Q: What does LAK on r²SCAN geometries give for a Ga atom (bonded to 5 O at 1.88 to 1.92 Å) in amorphous Ga2O3 (defect-free, quenched sample 5) (remark: such values missed their lab check; a learned potential made the glass)?
A: The quadrupole coupling C_Q of ⁷¹Ga is 13.8 MHz.

Q: What does r²SCAN with semicore states give for an In atom (bonded to 6 O at 2.11 to 2.35 Å) in amorphous ternary oxide containing indium and gallium in a mole ratio of 1 to 5 (pristine, quenched model 4) (remark: such values missed their lab check, which had only other elements; a learned potential made the glass)?
A: The quadrupole coupling C_Q of ¹¹⁵In is 200 MHz.

Task: estimate the PBEsol on r²SCAN+rVV10 geometries result for an anatase-type TiO2–ZrO2 superlattice with (100) stacking (3/1 layers, no applied stress, P21/m structure, ideal anatase setting) (remark: this method missed its lab check).
Answer: optical permittivity along a 6.25, optical permittivity along b 6.12 and optical permittivity along c 5.70

Task: estimate the RPBE//r²SCAN+rVV10 result for the reaction O-H* + ZnEt2 → O-ZnEt* + C2H6 (first ligand exchange) on hydroxylated monoclinic ZrO2(-111), with 2.3 terminal OH, 2.3 bridging OH and 2.3 H2O per nm² (1.33 nm² cell) (remark: not checked against measurements).
Answer: adsorption energy before reaction (negative if bound) 1.02 eV and reaction energy (from the separated reactants to the separated products, at the best site found) -0.80 eV